r2SCAN meta-GGA predicts that MoIrCo6 in P4/mmm has a DOS within ~0.2 eV of EF of 1.033 states/eV per atom, a spin polarisation near the Fermi level of -31.83 % and a maximum site-projected spin moment of 1.900 μB.